First-principles data

| crystal | space group | case | functional | remark | result |
|---|---|---|---|---|---|
| YAl2 | P6/mmm | - | PBEsol | - | V/N 20.4 Å³ per atom |
| La$_2$CaAl | P4mm | - | MACE-MPA-0 (machine-learned potential) | - | bulk elastic modulus 29 GPa |
| ordered Al$_{1.5}$In$_{0.5}$S$_3$ | Cm | - | PBEsol | without LO-TO splitting | highest phonon wavenumber at q = 0 (without LO–TO splitting) 514 1/cm |
| Zr$_2$Ni$_2$GeSi | P4mm | on the lattice of Nb2Ni2GeSi | HSE06 | - | mean density of states in a window of roughly ±0.2 eV centred on E$_F$ 0.433 states/eV per atom |